Simulation summary

Sc3NiCu2 (Cmmm) by DFT-PBEsol → energy of formation -0.35 eV/atom
Chevrel-phase Mo₆SrSe₈, P_Se defect (3-fold site), 1 in 16 by r²SCAN+SOC → density of states within about 0.4 eV of the Fermi level 0.390 states/eV per atom